Calculated properties

Formula	Symmetry	System	Theory	Remark	Result	expt.
ZnSiN2	P3m1, no. 156	(10-10) biaxial strain, ε = +2%	PBEsol on HSE06 bands + SOC	-	orientation-averaged electron mobility at 300 K 443.4 cm² V⁻¹ s⁻¹; electron mobility μn (avg. in strained plane, T = 300 K) 443.1 cm² V⁻¹ s⁻¹; electron mobility μe normal to the strain plane at 300 K 444.0 cm² V⁻¹ s⁻¹; μp at 300 K (isotropic average) 38.50 cm² V⁻¹ s⁻¹; hole mobility at 300 K averaged over directions in the strained plane 18.00 cm² V⁻¹ s⁻¹; out-of-plane hole mobility at 300 K (normal to the strain plane) 79.48 cm² V⁻¹ s⁻¹	-
GaBP2	R3m, no. 160	(0001) biaxial strain, ε = +2%	PBEsol on HSE06 bands + SOC	-	orientation-averaged electron mobility at 300 K 330.2 cm² V⁻¹ s⁻¹; electron mobility μn (avg. in strained plane, T = 300 K) 335.4 cm² V⁻¹ s⁻¹; electron mobility μe normal to the strain plane at 300 K 319.8 cm² V⁻¹ s⁻¹; μp at 300 K (isotropic average) 469.2 cm² V⁻¹ s⁻¹; hole mobility at 300 K averaged over directions in the strained plane 592.8 cm² V⁻¹ s⁻¹; out-of-plane hole mobility at 300 K (normal to the strain plane) 222.2 cm² V⁻¹ s⁻¹	-
zinc-blende CdSe	F-43m	at 3 GPa	PBEsol on HSE06 bands + SOC	-	orientation-averaged electron mobility at 300 K 774.3 cm² V⁻¹ s⁻¹; μp at 300 K (isotropic average) 59.79 cm² V⁻¹ s⁻¹	CdSe (zincblende, F-43m) at ambient pressure: hole mobility = 10 cm²/(V s) (intrinsic); CdSe (β, F-43m) at ambient pressure: electron mobility = 500 cm²/(V s) (single crystal, 300 K, largest measured, nearly pure)
B1 CaS	-	+2.4% [001] uniaxial strain	PBEsol on HSE06 bands + SOC	-	orientation-averaged electron mobility at 300 K 72.52 cm² V⁻¹ s⁻¹; μn (∥ stress, 300 K) 73.32 cm² V⁻¹ s⁻¹; mean electron mobility transverse to the applied stress at 300 K 72.11 cm² V⁻¹ s⁻¹	-
wurtzite BeS	-	-	PBEsol on HSE06 bands + SOC	doubtful	orientation-averaged electron mobility at 300 K 633.7 cm² V⁻¹ s⁻¹; μe in the basal plane at 300 K 508.8 cm² V⁻¹ s⁻¹; electron mobility μe in the c direction at 300 K 883.4 cm² V⁻¹ s⁻¹; μp at 300 K (isotropic average) 173.8 cm² V⁻¹ s⁻¹; mobility of holes parallel to the basal plane at T = 300 K 196.5 cm² V⁻¹ s⁻¹	-
2H-SnS2	-	(0001) biaxial strain, ε = +2%	PBEsol on HSE06 bands + SOC	-	orientation-averaged electron mobility at 300 K 69.83 cm² V⁻¹ s⁻¹; electron mobility μn (avg. in strained plane, T = 300 K) 73.01 cm² V⁻¹ s⁻¹; electron mobility μe normal to the strain plane at 300 K 63.45 cm² V⁻¹ s⁻¹; μp at 300 K (isotropic average) 24.86 cm² V⁻¹ s⁻¹; hole mobility at 300 K averaged over directions in the strained plane 7.244 cm² V⁻¹ s⁻¹; out-of-plane hole mobility at 300 K (normal to the strain plane) 60.08 cm² V⁻¹ s⁻¹	SnS2 (P-3m1): electron mobility = 46 cm²/(V s) (single crystal, 298 K, n-type, vapor transport, annealed 500 C in sulfur)
magnesium calcium oxide (MgCaO2)	R-3m, no. 166	-	PBEsol on HSE06 bands + SOC	-	orientation-averaged electron mobility at 300 K 190.3 cm² V⁻¹ s⁻¹; μe in the basal plane at 300 K 191.1 cm² V⁻¹ s⁻¹; electron mobility μe in the c direction at 300 K 188.8 cm² V⁻¹ s⁻¹	-
zinc-blende ZnS	F-43m, no. 216	-	PBEsol on HSE06 bands + SOC	-	orientation-averaged electron mobility at 300 K 460.3 cm² V⁻¹ s⁻¹; μn (∥ stress, 300 K) 460.3 cm² V⁻¹ s⁻¹; mean electron mobility transverse to the applied stress at 300 K 460.3 cm² V⁻¹ s⁻¹; μp at 300 K (isotropic average) 47.96 cm² V⁻¹ s⁻¹; 300 K mobility of holes in the loading direction 47.96 cm² V⁻¹ s⁻¹; mean hole mobility transverse to the applied stress at 300 K 47.96 cm² V⁻¹ s⁻¹	electron mobility = 0.014 m²/(V s) (zincblende, 293 K), hole mobility = 10 cm²/(V s) (β, zincblende)
SnSiO4	Cmmm, no. 65	-	PBEsol on HSE06 bands + SOC	-	orientation-averaged electron mobility at 300 K 310.4 cm² V⁻¹ s⁻¹	-
rock-salt MgO	-	-	PBEsol on HSE06 bands + SOC	-	orientation-averaged electron mobility at 300 K 293.8 cm² V⁻¹ s⁻¹	electron mobility = 10 cm²/(V s) (rocksalt, 300 K, Hall mobility)
zinc-blende ZnO	-	external pressure of 15 GPa	PBEsol on HSE06 bands + SOC	-	orientation-averaged electron mobility at 300 K 185.5 cm² V⁻¹ s⁻¹	ZnO (wurtzite, P63mc) at ambient pressure: electron mobility = 200 cm²/(V s) (bulk)
InGaN2	R-3m	-	PBEsol on HSE06 bands + SOC	-	orientation-averaged electron mobility at 300 K 573.8 cm² V⁻¹ s⁻¹; μe in the basal plane at 300 K 570.4 cm² V⁻¹ s⁻¹; electron mobility μe in the c direction at 300 K 580.6 cm² V⁻¹ s⁻¹; electron mobility μn (avg. in strained plane, T = 300 K) 570.4 cm² V⁻¹ s⁻¹; electron mobility μe normal to the strain plane at 300 K 580.6 cm² V⁻¹ s⁻¹; μp at 300 K (isotropic average) 76.08 cm² V⁻¹ s⁻¹	-
PtS	P42/mmc	-	PBEsol on HSE06 bands + SOC	-	orientation-averaged electron mobility at 300 K 385.2 cm² V⁻¹ s⁻¹; μe in the basal plane at 300 K 261.9 cm² V⁻¹ s⁻¹; electron mobility μe in the c direction at 300 K 631.6 cm² V⁻¹ s⁻¹; μn (∥ stress, 300 K) 631.6 cm² V⁻¹ s⁻¹; mean electron mobility transverse to the applied stress at 300 K 261.9 cm² V⁻¹ s⁻¹	-
lithium zirconium nitride (Li2ZrN2)	P-3m1, no. 164	(0001) biaxial strain, ε = -1.6%	PBEsol on HSE06 bands + SOC	-	orientation-averaged electron mobility at 300 K 56.44 cm² V⁻¹ s⁻¹; electron mobility μn (avg. in strained plane, T = 300 K) 73.77 cm² V⁻¹ s⁻¹; μp at 300 K (isotropic average) 82.33 cm² V⁻¹ s⁻¹; hole mobility at 300 K averaged over directions in the strained plane 109.7 cm² V⁻¹ s⁻¹; out-of-plane hole mobility at 300 K (normal to the strain plane) 27.59 cm² V⁻¹ s⁻¹	-
rutile SnO2	P42/mnm	-	PBEsol on HSE06 bands + SOC	-	orientation-averaged electron mobility at 300 K 339.4 cm² V⁻¹ s⁻¹; μe in the basal plane at 300 K 290.4 cm² V⁻¹ s⁻¹; electron mobility μe in the c direction at 300 K 437.4 cm² V⁻¹ s⁻¹	electron mobility = 240 cm²/(V s) (approximate), electron mobility = 250 cm²/(V s) (bulk, approximate value), electron mobility = 260 cm²/(V s) (single crystal, undoped)
wurtzite AlN	-	(10-10) biaxial strain, ε = +0.5%	PBEsol on HSE06 bands + SOC	-	orientation-averaged electron mobility at 300 K 839.5 cm² V⁻¹ s⁻¹; electron mobility μn (avg. in strained plane, T = 300 K) 780.5 cm² V⁻¹ s⁻¹; electron mobility μe normal to the strain plane at 300 K 957.5 cm² V⁻¹ s⁻¹; μp at 300 K (isotropic average) 65.89 cm² V⁻¹ s⁻¹; hole mobility at 300 K averaged over directions in the strained plane 86.87 cm² V⁻¹ s⁻¹; out-of-plane hole mobility at 300 K (normal to the strain plane) 23.91 cm² V⁻¹ s⁻¹	unstrained AlN (P63mc): electron mobility = 426 cm²/(V s), hole mobility = 14 cm²/(V s) (298 K)